Calculated properties

oxidation of the Si-H bond of SiH₂(SiH₃)-H by peracetic acid in HF-containing aqueous solution, SiH₂(SiH₃)-H modelling Si, 1 mol dm⁻³ preassociated etchant, 3 further water molecules treated explicitly, oxidation in one elementary step by r2SCAN-D4/SMD//B3LYP-D4 (remark: this method missed its lab check; the change with temperature is unreliable; another saddle is lower in this method) -> log10 of the Eyring rate per bond in s⁻¹ (80 °C, 1 mol/L of preassociated etchant) -3.4
the aqueous cleavage of the Si-Si bond of Si(OSiH3)2(SiH3)-SiH3 (a cluster model of silicon under its native oxide) by F⁻, 3 further explicit waters, etchant at 1 mol/L, associative path by PBE0-D3(BJ)/SMD//B3LYP-D4 (remark: this method missed its lab check; the change with temperature is unreliable; B3LYP-D4 and ωB97M-V disagree, so the saddle may be misplaced) -> log10 of the Eyring rate per bond in s⁻¹ (80 °C, 1 mol/L of etchant) 0.6